crystal  symmetry  case  method  remark  result
Mg6IrPd2  P-3m1  (0001) surface, 8.5 Å film  r²SCAN+SOC  doubtful  density of states within about 0.2 eV of the Fermi energy 0.385 states/eV per atom
Hf₂CBi  P6₃/mmc  -  HSE06 hybrid DFT  -  density of states within about 0.2 eV of the Fermi energy 0.366 states/eV per atom
CrRh₃  -  (100) film, about 8 Å thick, with Pt for the outermost Cr  DFT (PBEsol)  -  density of states within about 0.2 eV of the Fermi energy 1.340 states/eV per atom
(001) Pd₃CuZn surface  Cmcm  8.1 Å film  WC  -  density of states within about 0.2 eV of the Fermi energy 0.497 states/eV per atom
(101̄1) ditantalum carbide surface  P3̄1m  10.1 Å film  HSE06 hybrid DFT  -  density of states within about 0.2 eV of the Fermi energy 0.301 states/eV per atom
(100) W₆Mo surface  I4/mmm  7.9 Å film  r²SCAN+SOC  -  density of states within about 0.2 eV of the Fermi energy 0.871 states/eV per atom
(100) PtPd₈Zn₂ surface  C2/m  20.1 Å film  r2SCAN meta-GGA  -  density of states within about 0.2 eV of the Fermi energy 1.091 states/eV per atom
Pd6InBi2  -  (10-10) film, about 13 Å thick (on the ordered crystal's own axes), with Ni for the outermost Pd  r2SCAN meta-GGA  -  density of states within about 0.2 eV of the Fermi energy 0.469 states/eV per atom
SrCo₂Sb₂  I4/mmm  -  r2SCAN meta-GGA  -  density of states within about 0.2 eV of the Fermi energy 0.470 states/eV per atom; spin polarisation in the vicinity of the Fermi level -6.73 %; largest local spin magnetic moment μ_spin 1.029 μB
L12 Au₃Cu  -  -  OFR2  doubtful  density of states within about 0.2 eV of the Fermi energy 0.253 states/eV per atom
(112̄0) La₂PtPd surface  R3̄m  8.4 Å film  DFT (PBEsol)  -  density of states within about 0.2 eV of the Fermi energy 0.701 states/eV per atom
Mg₆Pt₅Ag  -  (001) film, about 14 Å thick ({101} on the underlying tetragonal axes), with In for the outermost Mg  MS0  -  density of states within about 0.2 eV of the Fermi energy 0.274 states/eV per atom
(110) La₂Sb surface  Pnma  8.1 Å film  DFT-LDA  -  density of states within about 0.2 eV of the Fermi energy 1.089 states/eV per atom
Ni6Zn2N  -  (111) film, about 12 Å thick (on the ordered crystal's own axes)  N12  -  density of states within about 0.2 eV of the Fermi energy 0.505 states/eV per atom
MoCu5  P4/mmm  -  HSE06 hybrid DFT  -  density of states within about 0.2 eV of the Fermi energy 0.401 states/eV per atom
La₄Sc  -  (110) film, about 8 Å thick ({100} on the underlying cubic axes), with Lu for the outermost La  DFT (PBEsol)  -  density of states within about 0.2 eV of the Fermi energy 2.373 states/eV per atom
V2Pt  I4/mmm  (110) surface, 9.3 Å film  HSE12  -  density of states within about 0.2 eV of the Fermi energy 0.675 states/eV per atom
(001) AgCu₄ surface  C2/m  4.1 Å film  HSE06 hybrid DFT  -  density of states within about 0.2 eV of the Fermi energy 0.234 states/eV per atom
(100) CaPdCd surface  Pnma  10.8 Å film  optB88-vdW  -  density of states within about 0.2 eV of the Fermi energy 0.476 states/eV per atom
CrPtNi₃  C2/m  -  r2SCAN meta-GGA  -  density of states within about 0.2 eV of the Fermi energy 1.445 states/eV per atom
CoSe2  C2/m  (100) surface, 8.8 Å film  DFT-LDA  -  density of states within about 0.2 eV of the Fermi energy 0.698 states/eV per atom
(101̄1) La₆Al₇ surface  R3̄m  5.0 Å film  HSE06 hybrid DFT  -  density of states within about 0.2 eV of the Fermi energy 0.604 states/eV per atom
SrPuO4  R-3m  (11-20) surface, 5.8 Å film  DFT (PBEsol)  doubtful  density of states within about 0.2 eV of the Fermi energy 0.641 states/eV per atom; spin polarisation in the vicinity of the Fermi level 100 %
(101̄0) IrRh₂NiAl₄ surface  R3̄m  4.8 Å film  r²SCAN+rVV10  -  density of states within about 0.2 eV of the Fermi energy 0.474 states/eV per atom